Calculated properties

transition-state theory on optB88-vdW//r2SCAN+rVV10 (no better than guessing on published processes) run on bare cubic TaN(100), distorted versus amorphous SiO2 with 4.1 OH per nm², initial uptake of Mo(C6H6)2 with no inhibitor, P_prec = 10 Pa (remark: r2SCAN+rVV10 missed its lab check on sticking probabilities; first steps on ideal surfaces, not a film's selectivity; one patch of a glass that a learned potential made; the limits are for a further step that takes 1 s or no time; the slab has a lower form; this approach missed its lab check on selectivity; uptake on SiO2 may be too low; uptake on TaN(100) is rough) finished: lower limit of the base-10 logarithm of the rate of uptake on TaN(100) relative to that on SiO2 at 150 °C = 0.0, lower limit of the base-10 logarithm of the rate of uptake on TaN(100) relative to that on SiO2 at 250 °C = 0.5, lower limit of the base-10 logarithm of the rate of uptake on TaN(100) relative to that on SiO2 at 350 °C = 1.0, upper-bound log10 uptake-rate ratio TaN(100)/SiO2 at 150 °C = 3.4, upper-bound log10 uptake-rate ratio TaN(100)/SiO2 at 250 °C = 6.2, upper-bound log10 uptake-rate ratio TaN(100)/SiO2 at 350 °C = 8.1